Calculated properties

At the PBEsol level, Cl substituting for O (5-fold site) in orthorhombic CaVO3 (space group Pnma) (8.33% Cl) shows a D(E) averaged from about 0.4 eV below to about 0.4 eV above EF of 0.428 states/eV per atom, an electron spin polarization in an energy window around EF of 43.80 %, a total magnetic moment per cell of 3.885 Bohr magnetons and a max. atomic spin moment ms of 0.806 Bohr magnetons. At the HSE06 level, platinum substituting for rhodium in cubic MgScRhZn (space group F4̄3m, #216) (1 out of 8) shows a D(E) averaged from about 0.4 eV below to about 0.4 eV above EF of 0.477 states/eV per atom. At the HSE06 level, a neutral missing palladium atom in hexagonal Pd₂Ag₇ (space group P6̄2m, #189) (27 atoms per supercell) shows a D(E) averaged from about 0.4 eV below to about 0.4 eV above EF of 0.229 states/eV per atom. According to AM05, a neutral missing nickel atom in Heusler NbNi₂Sn (32 atoms per supercell) has a D(E) averaged from about 0.4 eV below to about 0.4 eV above EF of 0.737 states/eV per atom.